First-principles data

According to r2SCAN+rVV10, an S vacancy near the interface of amorphous SiO2 on monolayer MoS2 (1.5 Å into the monolayer MoS2 from interface 2, at a site bonded to 3 Mo, Fermi level at the VBM of monolayer MoS2, against orthorhombic S8) (remark: one site in one model; includes a wider rearrangement of the stack; not converged with the cell's size; the defect moves or rebonds away from this site; not checked against measurements) has a formation energy (q = 0) of 2.94 eV.